First-principles data

HfN (hafnium nitride) (Fm-3m), Cu randomly substituted for Hf, 2.9 per 100 lattice sites, or 6% of the Hf sites
functional: DFT-PBEsol
smallest nearest-neighbour separation between copper atoms: 2.55 Å
minimum Cu–Hf nearest-neighbor distance: 2.69 Å
minimum Cu–N nearest-neighbor distance: 1.82 Å
smallest nearest-neighbour separation between hafnium atoms: 3.05 Å
minimum Hf–N nearest-neighbor distance: 2.14 Å
smallest nearest-neighbour separation between nitrogen atoms: 2.96 Å